{"formula": "Mg2As2O7·2H2O", "sg": "P2_1/c, #14", "case": "Na_i defect", "xc": "DFT-r2SCAN", "effective volume of one added sodium atom [Å^3]": 8.7, "ΔM_tot of the cell on adding one Na atom [Bohr magnetons]": 0.00}
{"formula": "trizinc dinitride", "sg": "Ia-3, #206", "case": "Na_i defect", "xc": "DFT-r2SCAN", "effective volume of one added sodium atom [Å^3]": 21.6, "ΔM_tot of the cell on adding one Na atom [Bohr magnetons]": 0.00}
{"formula": "CaLu2O4", "sg": "Pnma, #62", "case": "Na_i defect", "xc": "DFT-r2SCAN", "effective volume of one added sodium atom [Å^3]": 17.3, "ΔM_tot of the cell on adding one Na atom [Bohr magnetons]": 0.00}
{"formula": "α′-digallium trisulfide", "sg": "Cc, #9", "case": "Na_i defect", "xc": "DFT-r2SCAN", "effective volume of one added sodium atom [Å^3]": 43.5, "ΔM_tot of the cell on adding one Na atom [Bohr magnetons]": 0.00}
{"formula": "Mg2TeSe", "sg": "R3m, #160", "case": "Na_i defect", "xc": "r²SCAN+rVV10", "effective volume of one added sodium atom [Å^3]": 15.0, "ΔM_tot of the cell on adding one Na atom [Bohr magnetons]": 0.00}
{"formula": "Cd4ZnO5", "sg": "R3m", "case": "interstitial Na", "xc": "DFT-r2SCAN", "effective volume of one added sodium atom [Å^3]": 27.7, "ΔM_tot of the cell on adding one Na atom [Bohr magnetons]": 0.00}
{"formula": "o-trizirconium tetranitride", "case": "Na_i defect", "xc": "DFT-r2SCAN", "effective volume of one added sodium atom [Å^3]": 10.1, "ΔM_tot of the cell on adding one Na atom [Bohr magnetons]": 0.00}
{"formula": "Sr4Bi6O19", "sg": "I23, #197", "case": "Na_i defect", "xc": "DFT-r2SCAN", "effective volume of one added sodium atom [Å^3]": 12.3, "ΔM_tot of the cell on adding one Na atom [Bohr magnetons]": 0.00}
{"formula": "calcium fluosilicate", "sg": "Fm-3m, #225", "case": "Na_i defect", "xc": "DFT-r2SCAN", "effective volume of one added sodium atom [Å^3]": -31.6, "ΔM_tot of the cell on adding one Na atom [Bohr magnetons]": 0.00}